{"compound": "AlN", "space_group": "P63mc", "system": "(0001) surface, wurtzite structure, 19.9 Å slab, with a stepped cut in a cell of 6.21 × 6.21 Å at 60°, on one of the slab's two faces, for the Al atom 1.58 Å below the outermost atom", "method": "r2SCAN", "remark": "may depend on the slab's thickness", "Bader charge [e]": 2.40, "shortest Al-N distance [Å]": 1.775}
{"compound": "adsorbed Ni(CO)4 on NiSi(111) (mixed Ni/Si termination, N(CH3)2 precoverage 2.6 nm⁻²)", "system": "surface cell area 1.16 nm²", "method": "r2SCAN+rVV10//rev-vdW-DF2", "remark": "the same calculation in rev-vdW-DF2 missed its lab check on clean surfaces", "adsorption energy (negative if bound) [eV]": -0.38}
{"compound": "(0001)-oriented β-Si3N4 with 6.0 NH2 and 6.0 NH surface species per nm²", "system": "band of the symmetric N-H stretch of weakly hydrogen-bonded NH2 bonded to Si (5 modes per cell) at the reacting site after the step N-H* + MoF6 → N-MoF5* + HF, cell area 1.5 nm²", "method": "PBEsol", "remark": "such values missed their lab check in r2SCAN+rVV10; other bonds also changed, which the equation doesn't show; the product may have lower forms", "harmonic wavenumber (intensity-weighted mean) [cm-1]": 3406}
{"compound": "silicon (001) (clean, 2x1 reconstruction)", "system": "band of the Si-Si stretch of SiH bonded to two Cl and Si (mixed with the symmetric Si-Cl stretch of Cl bonded to Si; motion of the slab's own bonds; one mode per cell) at the reacting site after the step SiH2Cl2(g) → SiHCl2* + H* (at the two atoms of one dimer (bare Si and bare Si)), cell area 2.4 nm²", "method": "rev-vdW-DF2", "remark": "not checked against measurements; the product may have lower forms", "infrared intensity (per cell, field normal to the surface) [km/mol]": 7.2}
{"compound": "4H-SiC", "space_group": "P63mc", "system": "Mg on Si's site next to interstitial F, in its lowest form at each charge", "method": "HSEsol", "remark": "not checked against measurements", "transition level above valence band (0/-1) [eV]": 1.13, "pressure coefficient of the transition level's height above the valence band (0/-1) [meV/GPa]": 4, "pressure coefficient of the transition level's depth below the conduction band (0/-1) [meV/GPa]": -2}
{"compound": "amorphous mixed oxide of indium, gallium and zinc in the atomic proportions 1:1:2", "system": "Ga atom (bonded to 4 O; 3.46 Å from the defect) at an O vacancy holding one H (charge -1; as H on metal; the missing O was bonded to 2 Ga and 1 Zn; nearest metals Ga at 1.5 Å, Ga at 1.7 Å, Zn at 2.1 Å, Zn at 3.2 Å and Zn at 3.4 Å)", "method": "HSE06 on r2SCAN geometries", "remark": "such values missed their lab check; a learned potential made the glass; metals trap two of the electrons, and in HSE06 such forms are almost never as stable as charge +1", "quadrupole coupling C_Q of ⁷¹Ga [MHz]": 11.6}
{"compound": "H interstitial near the Si(001) interface with HfSiO4", "system": "0.2 Å into the amorphous HfSiO4 from interface 2, the lower (001) face of Si against HfSiO4, bonded to 2 Si at charge +1, bonded to 1 Si at charge -1", "method": "r2SCAN", "remark": "one site in one model; shallow levels aren't counted", "stable charge with the Fermi level at the VBM of Si [e]": 1, "stable charge with the Fermi level at the CBM of Si [e]": -1}
{"compound": "hydroxylated monoclinic-phase HfO2(-111) slab with 2.3 on-top OH, 2.3 bridging OH and 2.3 H2O per nm²", "system": "reaction O-H* + Zr(NMe2)4 → O-Zr(NMe2)3* + HNMe2 (first ligand exchange), 1.31 nm² surface cell", "method": "r2SCAN+rVV10", "remark": "this method missed its lab check on barriers; a barrierless path may exist; includes a rearrangement after desorption; other bonds change too", "overall barrier (largest rise from any state to a later one, desorption included) [eV]": 0.01}
{"compound": "tantalum nitride", "space_group": "P-6m2", "system": "Pt dissolved, chemical potentials bounded by the elemental phases or spontaneous vacancy formation, competing compounds not considered", "method": "r2SCAN", "remark": "this method missed its lab check; this route is in doubt", "equilibrium activation energy of diffusion by N vacancies, from its most stable site (Ta-rich) [eV]": 8.55, "equilibrium activation energy of diffusion by N vacancies, from its most stable site (N-rich) [eV]": 16.51}
{"compound": "amorphous indium-zinc oxide (1:2 In:Zn)", "system": "In atom (bonded to 6 O; to 5 O without the defect; 2.88 Å from the defect) at interstitial H (charge +1; as a hydroxyl; nearest metals Zn at 2.5 Å, Zn at 2.5 Å, Zn at 2.7 Å, Zn at 2.7 Å and In at 2.8 Å)", "method": "r2SCAN", "remark": "not checked against measurements; a learned potential made the glass; without the cell's charged background, about 0.2 eV higher per unit of positive charge; with the core hole its sign may differ", "initial-state In 1s binding-energy shift (relative to its element's mean in the defect-free film) [eV]": -0.43, "initial-state In 1s binding-energy shift (relative to the same atom without the defect) [eV]": -0.29}
{"compound": "Ta(110) with 7.3×10¹⁴ F/cm² on its terrace", "system": "etch step *TaF2 + *F → TaF3(g) (the Ta is an adatom, and takes F from the terrace), 1.23 nm² surface cell", "method": "transition-state theory on rev-vdW-DF2//r2SCAN+rVV10", "remark": "not checked against measurements; the products lie above the transition state", "log10 of the rate constant of crossing the barrier in s⁻¹ (25 °C)": -2.6, "log10 of the rate constant of crossing the barrier in s⁻¹ (250 °C)": 4.2, "log10 of the rate constant of crossing the barrier in s⁻¹ (600 °C)": 7.8}
{"compound": "gaseous InMe3(py)", "system": "name: trimethyl(pyridine)indium", "method": "binary-encounter-Bethe (BEB) theory on G0W0 levels//ωB97X-D3(BJ)", "remark": "not checked against measurements", "total electron-impact ionization cross section at 70 eV [Å²]": 28.4, "total electron-impact ionization cross section at 100 eV [Å²]": 27.5, "total electron-impact ionization cross section at 200 eV [Å²]": 21.9, "total electron-impact ionization cross section at 500 eV [Å²]": 13.0, "total electron-impact ionization cross section at 1000 eV [Å²]": 7.90}
{"compound": "hexagonal gallium nitride", "system": "complex formed by a vacancy on the Ga sublattice and S substituting for N, net magnetization 1 μB (q = -1), 0 μB (q = -2)", "method": "r2SCAN", "mass-weighted displacement ΔQ between the charge states (-1/-2) [amu^½ Å]": 1.49, "largest displacement of an atom between the charge states (-1/-2) [Å]": 0.09}
{"compound": "GaN, layered hexagonal, buckling suppressed by constraint, cation-site dopants Li (8.33%) and Ta (8.33%)", "system": "stress-free, Ga40Li4Ta4N48 SQS supercell, one configuration", "method": "r2SCAN+rVV10", "effective coordination number of Ga": 3.7, "mean bond length of Ga [Å]": 1.953, "effective coordination number of Li": 3.6, "mean bond length of Li [Å]": 2.039, "effective coordination number of Ta": 4.2, "mean bond length of Ta [Å]": 1.979}
{"compound": "HCOOH on MeCp-covered Rh(111) (MeCp coverage 1.9 nm⁻²)", "system": "surface cell area 1.57 nm²", "method": "rev-vdW-DF2", "remark": "this method missed its lab check on clean surfaces; an adsorbed state may be short-lived; the clean surface's cell may differ in width", "change in adsorption energy from the clean surface (positive if weaker) [eV]": 0.11}
{"compound": "parallel bilayer of boron phosphide in Ab Bc stacking", "system": "stacking listed bottom to top, anions in uppercase", "method": "optB86b-vdW", "remark": "not checked against measurements", "valence band maximum relative to the vacuum above [eV]": -5.184, "conduction band minimum relative to the vacuum above [eV]": -4.398}
{"compound": "Re-doped InGaZnO4 (R3m, 11.1% of Ga sites substituted, 1.4×10²¹ cm⁻³)", "system": "Ga/Zn layer-ordered crystal, periodic neutral dopants on Cs sites, pristine r2SCAN cell, no SOC", "method": "r2SCAN", "remark": "not checked against measurements; another form is close in energy, and other methods may prefer it; the conduction band edge is ill-defined", "shift on doping of the lowest level into which the conduction band edge splits (majority spin) [eV]": -0.512, "spectral weight of the lowest level into which the conduction band edge splits (majority spin) [%]": 38, "shift on doping of the second-lowest level into which the conduction band edge splits (majority spin) [eV]": 0.350, "spectral weight of the second-lowest level into which the conduction band edge splits (majority spin) [%]": 59}
{"compound": "substrate-free Hf0.5Zr0.5O2 film 6 cation layers thick, cut parallel to the (001) plane of the antipolar Pbca crystal", "system": "Miller indices referred to a 10.0 × 5.2 × 5.1 Å cell, alternating Hf and Zr planes, under +3% biaxial strain, clean surfaces", "method": "r2SCAN+rVV10", "remark": "not checked against measurements; it may have no barrier to the lower form; only metastable", "mean bond length in cation layer 1 (counted from the face with the higher vacuum level) [Å]": 2.063, "mean bond length in cation layer 2 (counted from the face with the higher vacuum level) [Å]": 2.141, "mean bond length in cation layer 3 (counted from the face with the higher vacuum level) [Å]": 2.136, "mean bond length in cation layer 4 (counted from the face with the higher vacuum level) [Å]": 2.137, "mean bond length in cation layer 5 (counted from the face with the higher vacuum level) [Å]": 2.141, "mean bond length in cation layer 6 (counted from the face with the higher vacuum level) [Å]": 2.063}
{"compound": "amorphous SiO2 surface at a coverage of 4.1 OH per nm²", "system": "surface O atom (bonded to Si, and to Sn of the adsorbate; accepting an H bond from O; 0.4 Å below the adsorbate-free surface's top heavy atom) beside the adsorbed product of the step O-H* + Sn(NMe2)4 → O-Sn(NMe2)3* + HNMe2, surface coverage 0.69 nm⁻²", "method": "HSE06 ΔSCF on r2SCAN+rVV10 geometries", "remark": "its lab check passed, but had no case like this; one small patch, and a learned potential made the glass; the surface is metastable, as it has a lower form; the product may have lower forms", "core-level O 1s binding energy (from the vacuum level of the adsorbate-free surface, calibrated to one measured line) [eV]": 537.34, "core-level O 1s binding-energy shift (relative to the substrate's own line) [eV]": -0.83}
{"compound": "bond cleavage in adsorbed SiH2CH3 yielding SiHCH3* + H* on the Mo/Si termination of tetragonal MoSi2(110)", "method": "optB88-vdW//rev-vdW-DF2", "remark": "not checked against measurements", "reaction energy (each species adsorbed separately) [eV]": -0.24}
{"compound": "sinoite (disilicon dinitride oxide)", "system": "complex formed by an O-on-N antisite defect and C substituting for N, charge +1, spin 1/2, about C1 symmetry, nucleus: O with 2 Si at 1.62 Å, 2.82 Å from the atom with the most spin", "method": "DD-PBE0 on HSE06 geometries", "isotropic ¹⁷O hyperfine coupling a [MHz]": -5.57, "axial ¹⁷O hyperfine coupling b (A∥ = a + 2b) [MHz]": -3.37, "quadrupole coupling eQVzz/h of ¹⁷O [MHz]": -5.23, "net spin on the atom (in its Voronoi cell) [electrons]": 0.019}
{"compound": "bare Ni(111)", "system": "ordered monolayer of the thiol C6HF5S (R-SH → RS* + ½ H2, R = pentafluorophenyl)", "method": "optB88-vdW on rev-vdW-DF2 geometries", "remark": "this kind of calculation missed its lab check; at one density or more, a lower structure may have been missed", "packing density with the lowest energy per molecule (out of 2.75, 3.21 and 3.85) [molecules/nm²]": 3.21}
{"compound": "the reaction Ru(PhEt)(chd)* → Ru(chd)* + PhEt* on Ru(10-15) precovered with 5.9 O per nm²", "system": "1.69 nm² cell, PhEt: ethylbenzene, chd: 1,3-cyclohexadiene", "method": "rev-vdW-DF2", "remark": "the layer rearranges into a higher form than its reference, and a lower one may exist; the search may have missed a lower arrangement of the layer", "Ru-C distance in the transition state (breaking bond) [Å]": 3.04, "magnitude of the transition state's imaginary frequency (rigid slab) [cm-1]": 63, "net Bader charge on the adsorbate in the transition state [e]": -0.13, "zero-point correction to the forward barrier [eV]": -0.02}
{"compound": "Si-Si bond oxidation of SiH3-SiH3 (silicon cluster model) by H2O2 in aqueous solution", "system": "reactants plus 6 explicit H2O, etchant conc. 1 M, multistep oxidative route", "method": "r2SCAN-D4/SMD//B3LYP-D4", "remark": "this method missed its lab check", "Gibbs energy of the reactant complex relative to the separated reactants (25 °C) [kJ/mol]": 27.0, "Gibbs energy of the first transition state relative to the separated reactants (Si-O forms and 2 H transfers, 25 °C) [kJ/mol]": 86.7, "Gibbs energy of the intermediate relative to the separated reactants (adduct, 25 °C) [kJ/mol]": 76.2, "Gibbs energy of the second transition state relative to the separated reactants (Si-O forms, Si-Si breaks, O-O breaks and 2 H transfers, 25 °C) [kJ/mol]": 73.7, "Gibbs energy of the product complex relative to the separated reactants (25 °C) [kJ/mol]": -459.8}